{"compound": "gas-phase reaction CH3CH2OH + cyclo[NHSiH2NHSiH2] → CH3CH2OSiH2NHSiH2NH2", "system": "second reactant: a molecular model of a silazane ring of two Si; surface modeled: silicon nitride", "method": "transition-state theory with Eckart tunneling on r2SCAN-D4//ωB97X-D3(BJ)", "remark": "not checked against measurements; a structure keeps a stray imaginary mode", "log₁₀[k∞(100 °C)/(cm³ molec⁻¹ s⁻¹)]": -18.4, "log₁₀[k∞(200 °C)/(cm³ molec⁻¹ s⁻¹)]": -17.8, "log₁₀[k∞(300 °C)/(cm³ molec⁻¹ s⁻¹)]": -17.3, "log₁₀[k∞(400 °C)/(cm³ molec⁻¹ s⁻¹)]": -16.9}
{"compound": "oxidative addition Ni(CO)3(g) + HI(g) → NiHI(CO)3(g)", "method": "transition-state theory with Eckart tunneling on r2SCAN-D4//ωB97X-D3(BJ)", "remark": "the same calculation in ωB97M-V missed its lab check on rates; one step's saddle wasn't found in DFT; may be far slower at low pressure", "log₁₀[k∞(100 °C)/(cm³ molec⁻¹ s⁻¹)]": -15.0, "log₁₀[k∞(200 °C)/(cm³ molec⁻¹ s⁻¹)]": -14.6, "log₁₀[k∞(300 °C)/(cm³ molec⁻¹ s⁻¹)]": -14.4, "log₁₀[k∞(400 °C)/(cm³ molec⁻¹ s⁻¹)]": -14.2}